DFT-r2SCAN predicts that an O atom (neighbours Ga at 2.01 Å (which has 5 O), Zn at 2.04 Å (4 O), In at 2.20 Å (4 O), In at 2.20 Å (5 O); 3.93 Å from the defect) at an O vacancy holding one H (charge 0; as H on metal; the missing O was bonded to 1 In and 2 Ga; nearest metals Ga at 1.8 Å, Ga at 2.0 Å, In at 2.4 Å, Zn at 3.3 Å and In at 3.6 Å) in amorphous In-Ga-Zn oxide (In:Ga:Zn = 1:3:2) (remark: a learned potential made the glass; this form is never the stable one in HSE06) has a s-orbital spin population in the atom's PAW sphere of 0.014 electrons and a p contribution to the atom's net spin in its projector augmented-wave (PAW) sphere of 0.099 electrons.
DFT-r2SCAN predicts that an In atom (neighbours O at 2.07, 2.11, 2.12, 2.14 and 2.53 Å; nearest metal Ga at 3.05 Å; 4.14 Å from the defect) at an O vacancy with one H 2.1 Å away (charge 0; as H on metal; the missing O was bonded to 1 In, 1 Ga and 2 Zn; the metals nearest to the vacant site are Zn at 1.6 Å, Zn at 1.9 Å, In at 2.2 Å, Ga at 3.0 Å and Ga at 3.5 Å) in amorphous InGaZnO_x (In/Ga/Zn molar ratio 1/1/2) (remark: a learned potential made the glass; it may ionize in a larger cell; this form is never the stable one in HSE06) has a s-orbital spin population in the atom's PAW sphere of 0.003 electrons, a p contribution to the atom's net spin in its projector augmented-wave (PAW) sphere of 0.002 electrons and a l = 2 spin population in the atom's PAW augmentation sphere of 0.000 electrons.
DFT-r2SCAN gives an O atom (neighbours Ga at 1.82 Å (which has 5 O), Zn at 1.90 Å (4 O), In at 2.12 Å (6 O); 4.23 Å from the defect) at an O vacancy holding one H (charge 0; as H on metal; the missing O was bonded to 3 Ga and 1 Zn; nearest metals Ga at 1.7 Å, Ga at 1.9 Å, Ga at 2.5 Å, Zn at 2.7 Å and Ga at 3.6 Å) in amorphous InGaZnO_x (In/Ga/Zn molar ratio 1/4/1) (remark: a learned potential made the glass; it may ionize in a larger cell; this form is never the stable one in HSE06) a s-orbital spin population in the atom's PAW sphere of 0.009 electrons and a p contribution to the atom's net spin in its projector augmented-wave (PAW) sphere of 0.047 electrons.
LAK on r²SCAN geometries gives a Ga atom (neighbours O at 1.84, 1.88, 1.92 and 1.99 Å; nearest metal Ga at 2.72 Å; 1.82 Å from the defect) at an O vacancy with one H 2.5 Å away (charge 0; as H on metal; the missing O was bonded to 3 Ga; the metals nearest to the vacant site are Ga at 1.8 Å, Ga at 1.8 Å, Ga at 2.5 Å, Ga at 3.1 Å and Ga at 3.4 Å) in glassy Ga₂O₃ (remark: a learned potential made the glass; this form is never the stable one in HSE06) a s-orbital spin population in the atom's PAW sphere of 0.017 electrons, a p contribution to the atom's net spin in its projector augmented-wave (PAW) sphere of 0.023 electrons and a l = 2 spin population in the atom's PAW augmentation sphere of 0.011 electrons.
DFT-r2SCAN gives an H atom (neighbours Ga at 1.66 Å (which has 3 O), Ga at 1.83 Å (3 O); nearest O at 2.61 and 2.65 Å) at an O vacancy holding one H (charge 0; as H on metal; the missing O was bonded to 3 Ga; nearest metals Ga at 1.6 Å, Ga at 2.0 Å, Ga at 2.1 Å, Zn at 3.2 Å and Zn at 3.3 Å) in amorphous gallium zinc oxide with an atomic Ga:Zn ratio of 1:1 (remark: a learned potential made the glass; it may ionize in a larger cell; this form is never the stable one in HSE06) a s-orbital spin population in the atom's PAW sphere of 0.030 electrons.
HSE06 on r²SCAN geometries predicts that an O atom (neighbours Ga at 1.89 Å (which has 3 O), Zn at 1.96 Å (4 O), Zn at 2.10 Å (4 O), In at 2.20 Å (5 O); H at 2.17 Å; 1.71 Å from the defect) at an O vacancy holding one H (charge 0; as H on metal; the missing O was bonded to 1 In, 2 Ga and 1 Zn; nearest metals Zn at 1.7 Å, Ga at 1.9 Å, Ga at 2.3 Å, In at 2.7 Å and Ga at 3.2 Å) in amorphous InGaZnO_x (In/Ga/Zn molar ratio 1/3/6) (remark: a learned potential made the glass; it may ionize in a larger cell; this form is never the stable one in HSE06) has a s-orbital spin population in the atom's PAW sphere of 0.010 electrons and a p contribution to the atom's net spin in its projector augmented-wave (PAW) sphere of 0.062 electrons.
DFT-r2SCAN predicts that an H atom (neighbours Zn at 1.75 Å (which has 3 O), In at 1.98 Å (4 O), In at 2.02 Å (4 O); nearest O at 2.55 and 2.61 Å) at an O vacancy holding one H (charge 0; as H on metal; the missing O was bonded to 3 In; nearest metals In at 1.8 Å, In at 2.0 Å, In at 2.2 Å, Zn at 3.1 Å and Zn at 3.3 Å) in amorphous InGaZnO4 of low density (4.75 g/cm³) (remark: a learned potential made the glass; it may ionize in a larger cell; this form is never the stable one in HSE06) has a s-orbital spin population in the atom's PAW sphere of 0.040 electrons.
LAK on r²SCAN geometries gives a Ga atom (neighbours O at 1.86, 1.88 and 1.95 Å; nearest metal Zn at 2.93 Å; 1.71 Å from the defect) with the most spin in its sphere at an O vacancy with one H 2.1 Å away (charge 0; as H on metal; the missing O was bonded to 1 Ga and 3 Zn; the metals nearest to the vacant site are Ga at 1.7 Å, Zn at 2.1 Å, Zn at 2.4 Å, Zn at 2.4 Å and Zn at 3.3 Å) in amorphous gallium zinc oxide with an atomic Ga:Zn ratio of 1:2 (remark: a learned potential made the glass; it may ionize in a larger cell; this form is never the stable one in HSE06) a s-orbital spin population in the atom's PAW sphere of 0.149 electrons, a p contribution to the atom's net spin in its projector augmented-wave (PAW) sphere of 0.098 electrons and a l = 2 spin population in the atom's PAW augmentation sphere of 0.001 electrons.